| crystal | case | theory | remark | ε(+6/+2) relative to the valence band maximum of bixbyite In2O3 [eV] |
|---|---|---|---|---|
| near-interfacial O-site C in a heterostructure of amorphous Al2O3 on bixbyite-phase In2O3(001) | site in bixbyite In2O3, depth 2.5 Å, origin at interface 1 | DFT (r2SCAN) | one site in one model; the defect moves or rebonds away from this site; includes a wider rearrangement of the stack; an unsure charge correction; the same calculation in HSE06 missed its lab check | 1.43 |